| compound | functional | remark | ΔE_rxn (species adsorbed separately) [eV] |
|---|---|---|---|
| CHCHO* → C2H2* + O* on Ir(100) | RPBE//rev-vdW-DF2 | not checked against measurements | -0.44 |